Simulation summary

Ru5NbSc4 (#123) by r²SCAN => Nb–Ru nearest-neighbor distance 2.70 angstrom, Sc–Ru nearest-neighbor distance 2.72 angstrom
C7H6AgF3N4O3S (#4) by r2SCAN+rVV10 => N–H nearest-neighbor distance 1.02 angstrom, C–H nearest-neighbor distance 1.08 angstrom, C–N nearest-neighbor distance 1.33 angstrom, C–F nearest-neighbor distance 1.34 angstrom, C–C nearest-neighbor distance 1.39 angstrom, O–S nearest-neighbor distance 1.45 angstrom
ZnPdIrTi (#119) by r²SCAN => Ir–Zn nearest-neighbor distance 2.67 angstrom, Ti–Ir nearest-neighbor distance 2.67 angstrom, Ti–Pd nearest-neighbor distance 2.67 angstrom
Zr2BrCl5 (#38) by r2SCAN+rVV10 => Zr–Cl nearest-neighbor distance 2.53 angstrom, Zr–Br nearest-neighbor distance 2.71 angstrom
V9O17 (#1) by r2SCAN+U => V–O nearest-neighbor distance 1.71 angstrom
Zr2Y2O7 (#12) by r²SCAN => Zr–O nearest-neighbor distance 1.95 angstrom, Y–O nearest-neighbor distance 2.20 angstrom
ZnCo5Mn6 (#65) by r²SCAN => Mn–Co nearest-neighbor distance 2.45 angstrom, Mn–Zn nearest-neighbor distance 2.56 angstrom
Sc6SbAs2Te3 (#12) by r²SCAN => Sc–As nearest-neighbor distance 2.68 angstrom, Sc–Sb nearest-neighbor distance 2.86 angstrom, Sc–Te nearest-neighbor distance 2.92 angstrom
C11H7ClO3 (#2) by r2SCAN+rVV10 => C–H nearest-neighbor distance 1.08 angstrom, C–O nearest-neighbor distance 1.21 angstrom, C–C nearest-neighbor distance 1.37 angstrom, C–Cl nearest-neighbor distance 1.73 angstrom
Sn3La10P3 (#189) by r²SCAN => La–La nearest-neighbor distance 2.99 angstrom, La–P nearest-neighbor distance 3.03 angstrom, La–Sn nearest-neighbor distance 3.16 angstrom
CsAgSe2O8 (#12) by r²SCAN => Se–O nearest-neighbor distance 1.61 angstrom, Ag–O nearest-neighbor distance 2.01 angstrom, Cs–O nearest-neighbor distance 3.13 angstrom
MgAc2N2Br2 (#139) by r2SCAN+rVV10 => Mg–N nearest-neighbor distance 2.13 angstrom, Ac–N nearest-neighbor distance 2.66 angstrom, Mg–Br nearest-neighbor distance 3.08 angstrom
Fr2GeS3 (C2/m) by r2SCAN+rVV10 => Ge–S nearest-neighbor distance 2.16 angstrom, Fr–S nearest-neighbor distance 3.49 angstrom
Pt4Ni4Mn (#139) by r²SCAN => Mn–Pt nearest-neighbor distance 2.55 angstrom, Ni–Ni nearest-neighbor distance 2.60 angstrom
CuPd3Ge2 (#72) by r²SCAN => Pd–Ge nearest-neighbor distance 2.43 angstrom, Cu–Ge nearest-neighbor distance 2.53 angstrom
CaNiPd2Ga4 (R-3m) by r²SCAN => Pd–Ga nearest-neighbor distance 2.52 angstrom, Ni–Ga nearest-neighbor distance 2.54 angstrom, Ca–Ga nearest-neighbor distance 3.10 angstrom
Cs2SiH5F (I4mm) by r²SCAN => Si–H nearest-neighbor distance 1.58 angstrom, Si–F nearest-neighbor distance 1.78 angstrom, Cs–H nearest-neighbor distance 3.06 angstrom
GaSrLiP2 (#12) by r²SCAN => Ga–P nearest-neighbor distance 2.38 angstrom, Li–P nearest-neighbor distance 2.44 angstrom, Sr–P nearest-neighbor distance 3.01 angstrom
Rh6MgSi4 (#187) by r²SCAN => Rh–Si nearest-neighbor distance 2.37 angstrom, Mg–Rh nearest-neighbor distance 2.96 angstrom
Ba2Cu2CmNbO8 (#123) by r2SCAN+U => Nb–O nearest-neighbor distance 1.96 angstrom, Cu–O nearest-neighbor distance 1.99 angstrom, nearest-neighbour distance d(Cm–O) 2.48 angstrom, Ba–O nearest-neighbor distance 2.83 angstrom
Cu4TeSe3 (#31) by r²SCAN => Cu–Se nearest-neighbor distance 2.35 angstrom, Cu–Te nearest-neighbor distance 2.52 angstrom
Sc2Y2C (#164) by r²SCAN => Sc–C nearest-neighbor distance 2.32 angstrom, Y–Y nearest-neighbor distance 3.42 angstrom
WV3 (#225) by r²SCAN => V–V nearest-neighbor distance 2.63 angstrom, V–W nearest-neighbor distance 2.63 angstrom
In2LiNaI4 (#10) by r2SCAN+rVV10 => Li–I nearest-neighbor distance 3.08 angstrom, Na–I nearest-neighbor distance 3.16 angstrom, In–I nearest-neighbor distance 3.42 angstrom